First-principles data

formula	symmetry	functional	remark	result
2H-molybdenum(IV) sulfide	P6_3/mmc, no. 194	HSE06	-	theoretical band gap 1.47 eV
cubic Ag3TiSe4	P-43m, no. 215	r2SCAN+rVV10	-	unscreened plasma energy of free electrons 2.05 eV; lowest plasmon 0.86 eV; width of clear window above plasmon 0.35 eV; sunlight absorbed by an opaque piece 77 %; daylight through a 10 nm film 83 %; mean interband ε2 from 800 to 2500 nm 1.5
triclinic K2Ca3Si3O10	P-1, no. 2	r2SCAN	-	volume 13.6 Å³/atom
LaRh3Sb	Cmcm	r2SCAN	-	unscreened plasma energy of free electrons 3.29 eV; least unscreened plasma energy over polarisations 2.55 eV; lowest plasmon 11.37 eV; sunlight absorbed by an opaque piece 42 %; daylight through a 10 nm film 23 %; width of hyperbolic range 0.00 eV
triclinic Ta2OTe4Br10	P-1, no. 2	r2SCAN+rVV10 shifted to the HSE06 gap	-	refractive index at long wavelengths 2.71; electronic permittivity 7.36; refractive index at 589 nm 2.54; birefringence at long wavelengths 0.718; birefringence at 589 nm 0.712; onset of direct absorption at 1 per μm 1.46 eV
rhombohedral Ba3La3YSe8	R-3m, no. 166	r2SCAN+rVV10	-	electrons per atom (filled shells, Se 4p) 4.9; band centre from the Fermi level (filled shells, Se 4p) -3.84 eV
SrVRuAs2	I-4m2	r2SCAN	With all its spins parallel, the crystal lies 24 meV per spin above this order in r2SCAN, which is far more than in the model. So its spins don't follow the model, and none of these values can be relied on	Curie Weiss temperature 224 K
monoclinic VMoAu	C2/m, no. 12	r2SCAN	-	states at the Fermi level 0.53 per eV per atom
tetragonal Ir2MnAl	P4/mmm, no. 123	r2SCAN	-	log moment slope with log volume 0.50; hydrostatic bulk modulus 231 GPa
triclinic Cr2Ti3Sb(PO4)6	P1, no. 1	r2SCAN+U	-	bulk modulus 84 GPa
Chevrel phase NpMo6Se8	-	r2SCAN	-	states at the Fermi level per eV per atom of its element (Np 6d) 0.19; states at the Fermi level per eV per atom of its element (Np 5f) 0.26; states at the Fermi level per eV per atom of its element (Mo 4d) 0.87; states at the Fermi level per eV per atom of its element (Se 4p) 0.29
hexagonal HfNi2Zn	P6_3/mmc, no. 194	r2SCAN	-	formation energy -0.43 eV/atom
orthorhombic TiNb3B4	Pmm2, no. 25	r2SCAN	-	volume 11.2 Å³/atom
monoclinic La7PdPt4	Cm, no. 8	r2SCAN	-	elastic constant (C44) 4.9 GPa; elastic constant (C55) 14.3 GPa; elastic constant (C66) 23.9 GPa; elastic constant (C15) -3.5 GPa; elastic constant (C25) 1.0 GPa; elastic constant (C35) 4.2 GPa
rhombohedral BaCuGe2	R-3m, no. 166	r2SCAN	-	electrons per atom (filled shells, Ba 5p) 5.9; band centre from the Fermi level (filled shells, Ba 5p) -13.95 eV; electrons per atom (filled shells, Cu 3d) 9.7; band centre from the Fermi level (filled shells, Cu 3d) -3.87 eV; electrons per atom (filled shells, Ge 4s) 1.6; band centre from the Fermi level (filled shells, Ge 4s) -8.56 eV
orthorhombic Zr6NiZn5	Immm, no. 71	r2SCAN	-	states at the Fermi level per eV per atom of its element (Zr 4d) 0.39; states at the Fermi level per eV per atom of its element (Ni 3d) 0.49; states at the Fermi level per eV per atom of its element (Zn 3d) 0.005